Computed values

the gas-phase ion-pair formation e⁻ + SiH3(SiMe3) → SiH3⁻ + SiMe3⁺ + e⁻ was studied in PBE0-D3(BJ)//ωB97X-D3(BJ) (remark: not checked against measurements), where its Eth (thermochemical, 0 K) equals 8.17 eV. Within B2GP-PLYP-D3(BJ)//ωB97X-D3(BJ), the reaction PO2F(g) + e⁻ → POF⁺(g) + O⁻(g) + e⁻ (remark: not checked against measurements) is found to have an Eth (thermochemical, 0 K) of 15.22 eV. Within ωB97M-V//ωB97X-D3(BJ), the gas-phase dissociative ionization e⁻ + SeMeCl → SeCl⁺ + CH3 + 2 e⁻ (remark: not checked against measurements) is found to have an Eth (thermochemical, 0 K) of 11.92 eV. Within r2SCAN-D4//ωB97X-D3(BJ), the gas-phase dissociative ionization e⁻ + Ir(C2H4)(CO) → Ir(CO)⁺ + C2H4 + 2 e⁻ (remark: not checked against measurements) is found to have an Eth (thermochemical, 0 K) of 10.51 eV. Within B2GP-PLYP-D3(BJ)//ωB97X-D3(BJ), the gas-phase dissociative ionization e⁻ + Zr(NEtMe)3 → Zr(NEtMe)2 + NEtMe⁺ (rearranged) + 2 e⁻ (remark: not checked against measurements; a ground state's spin is unsure) is found to have an Eth (thermochemical, 0 K) of 9.13 eV. gas-phase OH⁺ formation via e⁻ + Si(OH)2 → Si(OH) + OH⁺ + 2e⁻ was studied in r2SCAN-D4//ωB97X-D3(BJ) (remark: not checked against measurements), where its Eth (thermochemical, 0 K) equals 18.20 eV. the gas-phase dissociative ionization e⁻ + Sn(NMe2)3 → Sn(NMe2)2 + NMe2⁺ + 2 e⁻ was studied in ωB97M-V//ωB97X-D3(BJ) (remark: not checked against measurements; a ground state's spin is unsure; the ion is taken intact, though it has a lower isomer), where its Eth (thermochemical, 0 K) equals 9.60 eV. Within CCSD(T)//ωB97X-D3(BJ), the B⁻ + H channel of DEA to gaseous BH (remark: not checked against measurements) is found to have an Eth (thermochemical, 0 K) of 3.24 eV. Within ωB97M-V//ωB97X-D3(BJ), the gas-phase ion-pair formation e⁻ + Si(NMe2)3(OMe) → Si(NMe2)3⁺ + OCH3⁻ + e⁻ (remark: not checked against measurements) is found to have an Eth (thermochemical, 0 K) of 8.55 eV. Within r2SCAN-D4//ωB97X-D3(BJ), the gas-phase dissociative electron attachment e⁻ + TaEtCl3 → TaEtCl2 + Cl⁻ (remark: not checked against measurements; a ground state's spin is unsure) is found to have an Eth (thermochemical, 0 K) of 1.17 eV. the gas-phase electron-impact dissociative ionization e + CH2F → CH2⁺ + F + 2e was studied in B2GP-PLYP-D3(BJ)//ωB97X-D3(BJ) (remark: not checked against measurements), where its Eth (thermochemical, 0 K) equals 15.34 eV. Within PBE0-D3(BJ)//ωB97X-D3(BJ), the gas-phase dissociative electron attachment e⁻ + MgCl(NEt2) → Mg(NEt2) + Cl⁻ (remark: not checked against measurements) is found to have an Eth (thermochemical, 0 K) of 1.27 eV. Within ωB97M-V//ωB97X-D3(BJ), the gas-phase ion-pair formation e⁻ + GeMe3(OSiMe3) → GeMe2(OSiMe3)⁺ + CH3⁻ + e⁻ (remark: not checked against measurements) is found to have an Eth (thermochemical, 0 K) of 9.55 eV. ion-pair dissociation of gaseous SCl into S⁺ and Cl⁻ by electron impact was studied in CCSD(T)//ωB97X-D3(BJ) (remark: not checked against measurements), where its Eth (thermochemical, 0 K) equals 9.52 eV. Within ωB97M-V//ωB97X-D3(BJ), the gas-phase reaction e + CH3OO → OCH3 + O⁺ + 2e (parent molecule: methylperoxyl radical) (remark: not checked against measurements; unsure, as CCSD(T) disagrees) is found to have an Eth (thermochemical, 0 K) of 16.41 eV. the gas-phase dissociative ionization e⁻ + MePO3H2 → CH2P(O)(OH)2⁺ (rearranged) + H + 2 e⁻ (parent molecule: methylphosphonic acid) was studied in CCSD(T)//ωB97X-D3(BJ) (remark: not checked against measurements), where its Eth (thermochemical, 0 K) equals 12.65 eV.